bare α-quartz SiO2(0001), closed by siloxane bridges, recoil ejection of Si from the surface, momentum imparted along the outward normal to Si lying 0.63 Å below the uppermost atom and held to the surface by 4 Si-O bonds, 1.44 nm² surface cell at 0 K
functional: DFT-r2SCAN
remark: not checked against measurements
ΔE for removal of neutral Si to infinity (all atoms frozen): 20.80 eV

the gas-phase protolysis MoOF4 + HI → MoOF3I + HF
functional: transition-state theory with Eckart tunneling on r²SCAN-D4//ωB97X-D3(BJ)
remark: the same calculation in ωB97M-V missed its lab check on rates; part of the path wasn't followed, so the barrier may be higher
decadic logarithm of the reaction rate constant in cm³ per molecule per second at 100 °C in the high-pressure limit: -20.0
decadic logarithm of the reaction rate constant in cm³ per molecule per second at 200 °C in the high-pressure limit: -18.6
decadic logarithm of the reaction rate constant in cm³ per molecule per second at 300 °C in the high-pressure limit: -17.6
decadic logarithm of the reaction rate constant in cm³ per molecule per second at 400 °C in the high-pressure limit: -16.8

hydroxylated monoclinic HfO2(-111), with 2.3 terminal OH and 2.3 bridging OH per nm², band of the O-H stretch of hydrogen-bonded OH bonded to two Hf (the higher in wavenumber of 2 such; one mode per cell) at the reacting site after the step O-H* + MoO2Cl2 → O-MoO2Cl* + HCl, 1.3 nm² cell
functional: r²SCAN+rVV10
remark: such values missed their lab check in r2SCAN+rVV10; the product may have lower forms; rough for a hydrogen-bonded group
anharmonic frequency (Morse estimate): 3469 1/cm

N dangling bond (backed by three Ga) near the interface of SiO₂ on the polar faces of Al₀.₂₅Ga₀.₇₅N, 1.1 Å deep in Al₀.₂₅Ga₀.₇₅N, interface 2, N-face (000-1) Al₀.₂₅Ga₀.₇₅N/SiO₂
functional: TASK
remark: one site in one model; the same calculation in HSE06 failed its lab check on Si and SiC
0/-1 CTL relative to the Al₀.₂₅Ga₀.₇₅N VBM: 1.45 eV

the reaction Ru(EtCp)2* → Ru(EtCp)* + (EtCp)* on Ru(10-11)
functional: rev-vdW-DF2
remark: this method missed its lab check; the saddle is mainly another motion than the bond's breaking
ETS − EIS, with the adsorbed reactant as initial state: 1.39 eV
transition-state level on the energy profile, with the gas-phase reactant as zero: -0.28 eV

the reaction CH3C(CH)CH* → CH3CCH* + CH* on Si-terminated Mo3Si(110)
functional: harmonic transition-state theory on r²SCAN+rVV10//rev-vdW-DF2
remark: the same calculation in rev-vdW-DF2 missed its lab check on barriers
log10 of the forward rate constant in s⁻¹ at 200 °C: 0.5
log10 of the forward rate constant in s⁻¹ at 300 °C: 2.5
log10 of the forward rate constant in s⁻¹ at 400 °C: 4.0
log₁₀(k_−1/s⁻¹), reverse step, per site with θ = 1 for each reacting adsorbate, T = 300 °C: 9.1

BC on Mo(321)
functional: rev-vdW-DF2
adsorbate net charge from Bader charge analysis: -1.38 e
ΔΦ_ads at an area of 1.11 nm² per adsorbate: 0.19 eV
highest adsorbate normal-mode frequency (harmonic approximation): 1112 1/cm

Al₃Ni (Pnma), Ni self-interstitial
functional: DFT-r2SCAN
remark: not checked against measurements
effective defect formation energy in the stoichiometric compound at 300 °C: 1.17 eV

GaN, Br-on-N substitution, net charge +2 e
functional: DFT-HSE06
Br-Ga bond length (3 nearest Ga atoms): 2.39 Å
longitudinal force constant ΦL(Br–Ga) for the 3 Ga atoms nearest to Br: 5.9 eV/Å²
separation between bromine and its 4th closest neighboring gallium atom: 2.46 Å
Br–Ga stretching force constant for the 4th nearest Ga atom: 4.3 eV/Å²

amorphous Al2O3 with 7.2 OH per nm², reaction [CHO2]* + MoCl5 → Cl* + [CHO2]MoCl4* at a full inhibitor layer of HCOOH (bound by HCOOH + OH* → CHO2* + H2O; 4.5 per nm²), 1.11 nm² cell, gas at 10 Pa
functional: transition-state theory on optB88-vdW//r²SCAN+rVV10
remark: not checked against measurements; an unconfirmed saddle; in the adsorbed product the ligand only bridges to the surface; one patch of a glass that a learned potential made; the product can fall back, so it assumes a further step that takes 1 s; the slab has a lower form; with estimated vibrations
log10 of the site-normalised net rate (s⁻¹) at 250 °C, parallel reactions not considered: -9.1
log10 of the site-normalised net rate (s⁻¹) at 400 °C, parallel reactions not considered: -10.2
log10 of the site-normalised net rate (s⁻¹) at 550 °C, parallel reactions not considered: -11.0

bare Si(100) in the p(2×2) buckled-dimer reconstruction, C atom (in C2H5S; bonded to 2 H, C and S) of reacted EtSH (split into C2H5S (on Si) and H (on Si)), adsorption density 0.85 nm⁻²
functional: PBEsol ΔSCF on r²SCAN+rVV10 geometries
remark: not checked against measurements; other products may be lower
core-level C 1s binding-energy shift (relative to C bonded to 2 H, C and S in gaseous EtSH): -1.46 eV

gas-phase ion-pair formation e⁻ + Ir(OMe) → Ir⁻ + OCH3⁺ (rearranged) + e⁻
functional: PBE0-D3(BJ)//ωB97X-D3(BJ)
remark: not checked against measurements
thermochemical threshold at 0 K: 8.62 eV

F adatom layer on the (111) face of platinum, simulation cell of 1.29 nm² in the surface plane
functional: rev-vdW-DF2
average formation energy per adsorbate at a coverage of 0.8 nm⁻², relative to gas-phase F₂: -1.94 eV
average formation energy per adsorbate at a coverage of 2.3 nm⁻², relative to gas-phase F₂: -1.91 eV
average formation energy per adsorbate at a coverage of 4.7 nm⁻², relative to gas-phase F₂: -1.86 eV
average formation energy per adsorbate at a coverage of 7.0 nm⁻², relative to gas-phase F₂: -1.82 eV
average formation energy per adsorbate at a coverage of 9.3 nm⁻², relative to gas-phase F₂: -1.79 eV
average formation energy per adsorbate at a coverage of 11.7 nm⁻², relative to gas-phase F₂: -1.76 eV

Al₃Zr (I4/mmm), Zr_Al-V_Al pair, Strukturbericht D0_23
functional: DFT-PBEsol
remark: not checked against measurements
Eb for Al vacancy and Zr on Al's site (energy released on pairing): 0.11 eV

InGaZnO₄ (amorphous), Ga atom (bonded to 4 O; 3.77 Å from the defect) at an O vacancy holding one H (charge -1; as H on metal; the missing O was bonded to 1 In, 1 Ga and 2 Zn; nearest metals Zn at 1.9 Å, Zn at 2.1 Å, In at 2.7 Å, Ga at 2.7 Å and Zn at 3.1 Å)
functional: LAK on r²SCAN geometries
remark: such values missed their lab check; a learned potential made the glass; metals trap two of the electrons, and in HSE06 such forms are almost never as stable as charge +1
gallium-71 quadrupolar coupling C_Q: 27.5 MHz

Ba2Cu3P4 (Ibam), r2SCAN structure, axes c < a < b
functional: r²SCAN + Boltzmann transport with a constant relaxation time
remark: this method missed its lab check on Hall coefficients for a constant mean free path
ordinary Hall coefficient R0 at 295 K in a weak field parallel to a (negative for electron-like carriers): 7.58 ×10⁻¹⁰ m³/C
weak-field ordinary Hall coefficient at 295 K with the magnetic field along the b axis: 10.2 ×10⁻¹⁰ m³/C
low-field ordinary Hall coefficient RH at 295 K for B ∥ c: 10.4 ×10⁻¹⁰ m³/C
orientationally averaged weak-field ordinary Hall coefficient at 295 K: 9.38 ×10⁻¹⁰ m³/C

c-Ge (Fd-3m) at a substitutional P doping level of 3.4×10²⁰ cm⁻³ (atomic fraction 0.781%), periodic dopants in charge state q = 0, undoped lattice parameters from r2SCAN
functional: DFT-r2SCAN
remark: not checked against measurements; rough, as the carriers share unlike valleys
calculated energy gap change attributable purely to doping-induced lattice strain: -0.004 eV

a-Si₃N₄ surface bearing 4.3 NH₂ groups and 4.3 NH groups per nm², HfCl4 adsorbed on a full inhibitor layer of butyltrihydroxysilane (bound by Si(nBu)(OH)3 + NH2* → SiC4H11O3* + NH3; 3.4 per nm²), lateral cell area: 1.16 nm²
functional: r²SCAN+rVV10
remark: not checked against measurements; includes a rearrangement of the surface; it binds more strongly between the inhibitors; one patch of a glass that a learned potential made; the slab has a lower form
molecular ΔE_ads (negative for binding): -1.06 eV

B at the Mo/TiN coincidence phase boundary, (110) plane of Mo against the Ti-terminated (111) plane of TiN, solute coverage 1 atom per 0.98 nm², 14:13 coincidence cell, 0.8° rotation, TiN strained 0.2% and -2.7%
functional: RPBE
remark: not checked against measurements; an idealized interface, with no sites tried inside the TiN
segregation energy from interstitial solution in bulk molybdenum to the energetically most favourable site (negative if bound): -1.73 eV

ligand exchange [NbOCl(OH)₃(H₂O)]⁻ + H⁺ + Cl⁻ → [NbOCl₂(OH)₂(H₂O)]⁻ + H₂O in water
functional: r²SCAN-D4/SMD//B3LYP-D4 with 12 explicit outer waters
remark: not checked against measurements, and ωB97M-V/SMD's mean absolute error on binding constants is 1.8 log units
log Keq at 25 °C: -4.4

ZrO₂:Sn (polar orthorhombic, Pca2_1) with Sn on 3.12% of cation sites and 3.12% of O sites vacant, the vacancies uncompensated, stress-free, one Zr₃₁SnO₆₂ SQS, monodomain, 1 = long axis, 3 = polarization direction with fluorite as the nonpolar reference
functional: r²SCAN+rVV10
remark: not checked against measurements
33 component of the piezoelectric stress tensor e: -1.88 C m⁻²
31 component of the piezoelectric stress tensor e: -1.89 C m⁻²
32 component of the piezoelectric stress tensor e: -2.25 C m⁻²
15 component of the piezoelectric stress tensor e: -0.36 C m⁻²
24 component of the piezoelectric stress tensor e: 0.72 C m⁻²

T-phase (P42/nmc) ZrO₂ (001) film with 6 layers of metal ions and vacuum on both sides, O exchanged for NH on both surfaces at 1 per 26 Å² each, indexed to lattice parameters 3.6, 3.6 and 5.2 Å
functional: r²SCAN+rVV10
remark: the same calculation in HSE06 missed its lab check; sensitive to the arrangement of H; the k-mesh can miss a band edge
ionisation energy from the bulk band edge (mean of both faces): 7.13 eV

Ta in place of Hf paired with N in place of O at the 180° domain wall on (010) in polar orthorhombic (Pca21) HfO2, defect complex of charge 0 at (0, 0, 0) and (0.25, -0.25, 0.25) in the paraelectric parent cell, 3-coordinated O site, one per 53 Å² of wall, tetragonal pattern unreversed, polar layers unshifted, oxygen staying within its cation tetrahedron as the wall advances
functional: LDA on r²SCAN+rVV10 geometries
remark: not checked against measurements; no true barrier, as the top lies below an end in this method
barrier to the wall stepping through the defect in the more favorable direction: -0.001 eV
Ea for the wall step through the defect, harder direction: 0.207 eV

Ge(100)-(2×1), with one H on each dimer atom, band of the torsion of CH3 bonded to N (4 modes per cell) at the reacting site after the step Ge-H* + Hf(NEtMe)4 → Ge-Hf(NEtMe)3* + HNEtMe, 1.3 nm² cell
functional: r²SCAN+rVV10
remark: the product may have lower forms
minimum harmonic wavenumber among the band's modes: 304 1/cm
highest harmonic normal-mode frequency within the band: 354 1/cm
harmonic IR band position for out-of-plane polarization: 318 1/cm
harmonic wavenumber ν̃ probed by an in-plane electric field: 310 1/cm